Calculated properties

underdense amorphous InGaZnO4 of density 4.75 g/cm³, O atom (bonded to 2 Ga and 1 Zn; 3.10 Å from the defect) at interstitial H (charge +1; as a hydroxyl; nearest metals Zn at 2.4 Å, Zn at 2.4 Å, Ga at 2.7 Å, In at 2.9 Å and Zn at 3.4 Å) by r2SCAN (remark: such values missed their lab check; a learned potential made the glass) -> nuclear quadrupole coupling constant C_Q of ¹⁷O 5.19 MHz, quadrupolar asymmetry 0.69